Within DFT (r2SCAN), the (001) surface of Pd2CuH2 (I4/mmm) is found to have an adsorption energy of intact H<sub>2</sub> (r²SCAN) of -0.08 eV. The (01-12) facet of CuCeGeH (P-3m1, No. 164) was studied in DFT (r2SCAN), where its adsorption energy of intact H<sub>2</sub> (r²SCAN) equals -0.12 eV.